[r2SCAN meta-GGA] Mg3NbRh4 in Pmmm: mass that the first step gives off as Mg = 5.6 %